Computed values

With r²SCAN, we obtain for a Ga atom (bonded to 4 O; 3.05 Å from the defect) at interstitial H (charge -1; as H on metal; nearest metals Zn at 1.7 Å, In at 2.0 Å, Zn at 2.5 Å, Ga at 3.1 Å and Zn at 3.1 Å) in amorphous In-Ga-Zn-O (In:Ga:Zn = 1:1:2) (remark: such values missed their lab check; a learned potential made the glass; usually not the lowest form at this charge; the sign means little, as η is near 1) a ⁷¹Ga quadrupolar coupling constant C_Q of 16.1 MHz and a η (EFG) of 0.91.

With PBE0-D3(BJ), we obtain for the gas-phase reaction Hf(NMe2)3(acac) → Hf(NMe2)2(acac) + NMe2 (acac: acetylacetonato) a Hf-L bond length in the reactant (L = leaving ligand, bound through N) of 2.046 angstrom, a total Wiberg-Mayer bond order to the leaving ligand of 0.93, a relaxed bond force constant k$_{relaxed}$ for the bond that dissociates of 289 N/m, a net charge on the dissociating ligand in the undissociated reactant from Bader analysis of -0.61 e and a non-ZPE-corrected dissociation energy to fragments in their unrelaxed geometries of 392 kJ/mol.

With B2GP-PLYP-D3(BJ)//ωB97X-D3(BJ), we obtain for the gas-phase dissociative ionization e⁻ + SiMe2(NMe2)2 → SiMe(NMe2)2 + CH3⁺ + 2 e⁻ (remark: not checked against measurements) a thermodynamic threshold (T = 0 K) of 13.61 eV.

Calculations on one H2O molecule in B- and P-doped silica glass with B:P:Si = 3:2:14 (simulated as Si$_{28}$B$_6$P$_4$O$_{75}$) (at the limiting constriction of one cell, ringed by 7 Si, 1 B, 3 P and 11 O atoms, centre 2.12 Å from the nearest atom of the unperturbed matrix, nearest contact H–O at 1.80 Å, in the transition state) with r2SCAN+rVV10 (remark: the glass is a bond-switching model) yield a net AIM charge on the molecule of -0.01 e, a bond length (maximum over the molecule's bonds) of 0.975 angstrom, a maximum host-atom displacement of 0.55 angstrom and an E$_{strain}$ (glass) of 0.48 eV.

With transition-state theory on r2SCAN+rVV10, we obtain for the reaction SiMe2(nBu)(NMe2) → SiMe2(nBu)* + NMe2* (SiMe2(nBu)(NMe2) = butyl(dimethylamino)dimethylsilane) on clean (110) surface of molybdenum (surface cell area 1.12 nm², p = 10 Pa) (remark: this method missed its lab check on sticking probabilities; crowded by its periodic images; with estimated vibrations) a log10 of the prefactor of the reaction from the adsorbed state in s⁻¹ at 250 °C of 11.9 and a log10 of the surface reaction rate constant relative to the adsorbed state, k in s⁻¹, T = 250 °C of 7.7.

Calculations on a pair of neutral Co and Xe atoms in vacuum (lowest state found, head-on (180° c.m. scattering), c.m. energies) with scalar-relativistic ωB97M-V (remark: not checked against measurements) yield a minimum internuclear distance at a collision energy of 1000 eV of 0.627 angstrom and a minimum internuclear distance at a collision energy of 3000 eV of 0.451 angstrom.

With r2SCAN+rVV10, we obtain for scandium-doped wurtzite GaN (33.3% of cation sites) with dopants only in alternate basal planes (unstressed, Ga$_{32}$Sc$_{16}$N$_{48}$ simulation cell, polarization switching of 48 f.u. along the lowest unconstrained path identified) (remark: not checked against measurements) a polarization reversal barrier of 88.0 meV per formula unit.

Calculations on the gas-phase dissociative ionization e⁻ + SnMe2F2 → SnMe2F⁺ + F + 2 e⁻ with ωB97M-V//ωB97X-D3(BJ) (remark: not checked against measurements) yield a thermodynamic threshold (T = 0 K) of 12.26 eV.

Calculations on the gas-phase dissociation IrMeF3 → IrMeF2 + F with CCSD(T)//ωB97X-D3(BJ) (remark: not checked against measurements; a ground state's spin is unsure) yield a dissociation energy at 0 K of 2.64 eV.

With transition-state theory on rev-vdW-DF2//r2SCAN+rVV10, we obtain for (cyclopentadienyl)tris(dimethylamido)zirconium adsorbed on a full inhibitor layer of aniline (bound by aniline → C6H6N* + ½ H2; 2.0 per nm²) on clean (110) surface of tungsten (simulation cell cross-section 1.48 nm²) (remark: not checked against measurements; its electronic state is in doubt; with estimated vibrations) an activation energy for molecular desorption from the Arrhenius equation at 250 °C of 0.85 eV, a log10 of the rate coefficient for molecular desorption in s⁻¹ at 150 °C of 8.9, a log10 of the rate coefficient for molecular desorption in s⁻¹ at 250 °C of 10.9 and a log10 of the rate coefficient for molecular desorption in s⁻¹ at 350 °C of 12.2.

With r2SCAN+rVV10//rev-vdW-DF2, we obtain for hexagonal ZrBr$_3$ (zirconium tribromide) (#193) (remark: not checked against measurements; has imaginary modes; open d shells are described poorly without a U) a formation energy from the elements (from solid Zr and Br₂ gas) of -1.82 eV atom⁻¹.

With r²SCAN, we obtain for phosphorus replacing silicon at the carbon-core 90° Shockley partial basal dislocation in hexagonal SiC (silicon carbide) (#186) (4H polytype, Burgers vector 1/3⟨1-100⟩, line along ⟨11-20⟩, glide plane (0001), core structure: glide set, with the double-period reconstruction, one defect per 12.3 Å of line) (remark: this method missed its lab check in Si) a binding energy to the dislocation (positive = attractive) at a Fermi level 0.48 eV above the VBM of 0.34 eV and a binding energy to the dislocation (positive = attractive) at a Fermi level 2.4 eV above the VBM of 0.92 eV.

With r2SCAN+rVV10, we obtain for Hf$_{0.5}$Zr$_{0.5}$O$_2$ in the polar orthorhombic Pca2_1 structure with La replacing 12.5% and Ge replacing 6.25% of the cations, charge-balanced by vacancies on 3.12% of the O sites (fully relaxed, single Hf$_{13}$Zr$_{13}$La$_4$Ge$_2$O$_{62}$ SQS) an effective number of nearest neighbors of La of 6.9, a mean interatomic distance from La to its bonded neighbors of 2.416 angstrom, an effective number of nearest neighbors of Hf of 6.5, a mean interatomic distance from Hf to its bonded neighbors of 2.127 angstrom, an effective number of nearest neighbors of Zr of 6.2 and a mean interatomic distance from Zr to its bonded neighbors of 2.131 angstrom.

With r²SCAN, we obtain for the 13 non-hydroxyl O atoms (those within 4 Å of the defect) at interstitial H (charge +1; as a hydroxyl; nearest metals Ga at 2.3 Å, In at 2.6 Å, Ga at 2.6 Å, Zn at 2.7 Å and Ga at 2.9 Å) in amorphous InGaZnO$_4$ (a-InGaZnO$_4$) (remark: not checked against measurements; a learned potential made the glass; without the cell's charged background, about 0.2 eV higher per unit of positive charge) a mean initial-state chemical shift in O 1s binding energy with respect to the same sites in the defect-free host of 0.12 eV.

With LC-ωPBE-D3(BJ)/SMD//B3LYP-D4 with no outer waters and a literature proton hydration energy, we obtain for the aqueous half-reaction [Fe(H3SiO4)(H2O)5]²⁺ + e⁻ ⇌ [Fe(H3SiO4)(H2O)5]⁺ (ligand, in any protonation state: silicate) (remark: the same calculation in ωB97M-V/SMD missed its lab check; the method's mean absolute error on like measurements is 0.44 V) a standard reduction potential E° versus the standard hydrogen electrode of 1.18 V.

Calculations on the aqueous equilibrium [Cr(H2O)6]³⁺ + C2H3O2⁻ ⇌ [Cr(C2H3O2)(H2O)5]²⁺ + H2O (ligand, in any protonation state: acetate) with r2SCAN-D4/SMD//B3LYP-D4 with no outer waters (remark: the same calculation in ωB97M-V/SMD missed its lab check; the method's mean absolute error on like measurements is 8.8 log units) yield a binding constant expressed as log10 K at 25 °C of 17.1.

Calculations on an O atom (bonded to 1 W at 1.97 Å and 2 Hf at 2.02 to 2.07 Å; 2.0 Å into the monoclinic HfO2(010) from the electrode's outer plane) in a stack of monoclinic HfO2(010) between W(110) electrodes with LAK ΔSCF on r2SCAN geometries (remark: atoms' shifts narrowly missed their lab check; one small model of the interface; the oxide's binding energies are probably too high) yield an O 1s BE (vs. E$_F$, calibrated to one measured line) of 530.36 eV.

With transition-state theory on rev-vdW-DF2//r2SCAN+rVV10, we obtain for the reaction Si2H5* + H* → SiH2* + SiH4(g) (elimination from an adsorbed fragment; the group's SiH3 leaves with the other site's H) at neighbouring atoms of two dimers in one row (Ge-Si2H5 and Ge-H) on H/Si(001)-(2×1), H-covered everywhere but the reaction site (periodic surface cell, 2.36 nm²) (remark: not checked against measurements) a log10 of k in 1/s for the activated step at a temperature of 400 °C of -2.3, a log10 of k in 1/s for the activated step at a temperature of 600 °C of 1.4, a log10 of k in 1/s for the activated step at a temperature of 800 °C of 3.8 and a log10 of k in 1/s for the activated step at a temperature of 1000 °C of 5.4.

With ωB97X-D3(BJ), we obtain for the transition state of the gas-phase reaction Hf(CH3)2Cp2 + SiH3OH → Hf(OSiH3)(CH3)2Cp + CpH (singlet path; second reactant: a molecular model of a lone silanol, in its smallest model; surface modeled: silica) a magnitude of the imaginary vibrational frequency of 1220 cm⁻¹ and a sum of Hirshfeld atomic charges Σq over the fragment from reactant 1 of 0.06 e.

With optB88-vdW//rev-vdW-DF2, we obtain for SiCl3N(C(CH3)(NCH3))(CH3) adsorbed on Si-terminated MnP-type RhSi(011) (axes b < a < c) (remark: the same calculation in rev-vdW-DF2 missed its lab check; a lower, chelated state may have been missed) a ΔE$_{ads}$ (negative for stable adsorption) of -1.45 eV and a formation energy with gas-phase CH$_4$, NH$_3$, SiH$_4$, HCl and H$_2$ molecules as reference of -0.14 eV.

With r2SCAN+rVV10, we obtain for AlCl3 on the bare Si(111) (2×2) adatom–rest-atom surface (coverage 0.65 per nm², intact) a net charge of the adsorbed species by Bader partitioning of -0.14 e and an adsorption-induced change in vacuum level, ΔE$_{vac}$ of 0.92 eV.

With ωB97X-D3(BJ), we obtain for gaseous Ta(O)Me2 (name: dimethyloxotantalum) a zero-point vibrational energy of 1.952 eV.

With rev-vdW-DF2, we obtain for the reaction Zn(hfac)* → Zn* + hfac* on Rh(111) (hfac: hexafluoroacetylacetonate) (remark: this method missed its lab check) an activation energy from the adsorbed reactant of 0.21 eV.

Calculations on hexagonal YPdTl (#189) (structure optimized with r2SCAN) with HSE06 + Boltzmann transport with a constant mean free path (remark: not checked against measurements) yield a Δρ$_⊥$/ρ$_0$ (orbital, averaged over three axes, Bλ = 100 T·nm) of 3.1 %, a Δρ$_⊥$/ρ$_0$ (orbital, averaged over three axes, Bλ = 1000 T·nm) of 61 %, an ordinary (orbital) longitudinal magnetoresistance averaged over three axes at a field–mean-free-path product of 100 T nm of 0.97 % and an ordinary (orbital) longitudinal magnetoresistance averaged over three axes at a field–mean-free-path product of 1000 T nm of 15 %.

Calculations on one hydrogen atom incorporated on the aluminum sublattice of NiAl at 4.2 Å below the Al/Ni-terminated (110) face (H sits at the side of the vacancy, whose formation is included) with BEEF-vdW on rescaled rev-vdW-DF2 geometries (remark: the same calculation in rev-vdW-DF2 missed its lab check on pure metals) yield a substitution energy (H taken from gaseous ½ H2, Al returned to solid Al) of 2.75 eV.

Calculations on NH$_2$ on Ge(100)-(2×1) with each dimer atom capped by a single Cl (coverage 0.78 per nm², reacted: its N on 2 Ge, inserted into a surface bond, and in the surface 1 Ge-Ge bond opened) with RPBE-D3//r2SCAN+rVV10 (remark: not checked against measurements; electrons probably enter the slab's conduction band, so it's sensitive to the cell and method; other products may be lower) yield a reactive adsorption energy relative to the gas-phase molecule (negative = exothermic) of -1.87 eV.

Calculations on S$_{Te}$ in rhombohedral germanium telluride (best-case growth conditions for incorporation, μ_S = -0.6 eV and μ_Te = -0.08 eV with the elemental standard states as zero) with r2SCAN+rVV10 with HSE06 band edges (remark: not checked against measurements) yield an energy of formation for net charge 0 with the electron chemical potential at the VBM of 0.37 eV, an energy of formation for net charge -2 with the electron chemical potential at the VBM of 2.37 eV and a formation energy (E$_F$ = E$_g$/2) of 0.37 eV.

Calculations on the etch step (*CH2)2(*O)SiF + HF(g) → (*CH2)2SiF2 + *OH (HF breaking the Si-O back bond; CH2 in place of two of the site's O neighbours) on α-cristobalite SiO2(101) with 4.9 single silanols per nm² (1.63 nm² cell) with r2SCAN+rVV10 yield a change in surface-normal dipole per cell with products adsorbed vs. the pre-reaction surface (outward positive) of -0.30 e Å.

Calculations on the reaction 2 NH2* → NH3* + NH* on Mo/N-terminated β-Mo2N(001) with harmonic transition-state theory on optB88-vdW//rev-vdW-DF2 (remark: the same calculation in rev-vdW-DF2 missed its lab check on barriers; the program warned about an electronic state; the barrier may be too low, as DFT didn't follow the whole path) yield a log10 of the reverse rate coefficient in s⁻¹ per surface site at 300 °C, for unit coverages of the reacting species of 6.4.

With RPBE//rev-vdW-DF2, we obtain for HCN/Mo$_3$Si(110) (Si-terminated) (remark: the same calculation in rev-vdW-DF2 missed its lab check) a ΔE$_{ads}$ (negative for stable adsorption) of -0.67 eV and a formation energy w.r.t. CH$_4$(g) + NH$_3$(g) + H$_2$(g) of 2.53 eV.

With harmonic transition-state theory on r2SCAN+rVV10//rev-vdW-DF2, we obtain for the reaction POF$_3$* → PF$_3$* + O* on Ir(111) precovered with 2.9 PF$_3$ per nm² (cell cross-section 1.03 nm^2) (remark: the same calculation in rev-vdW-DF2 missed its lab check on clean surfaces' barriers) a base-10 logarithm of the forward reaction rate constant in s⁻¹ at 200 °C of 11.9, a base-10 logarithm of the forward reaction rate constant in s⁻¹ at 300 °C of 12.1, a base-10 logarithm of the forward reaction rate constant in s⁻¹ at 400 °C of 12.2 and a log10 of the reverse rate coefficient in s⁻¹ per surface site at 300 °C, for unit coverages of the reacting species of 5.7.

Calculations on a Zn atom (bonded to 4 O at 1.93 to 2.35 Å) in amorphous In-Ga-Zn-O (In:Ga:Zn = 1:2:1) (non-defective cell, melt-quench realization 1) with r²SCAN (remark: such values missed their lab check; a learned potential made the glass) yield an electric quadrupole interaction constant C_Q(⁶⁷Zn) of 38.1 MHz and a η (EFG) of 0.33.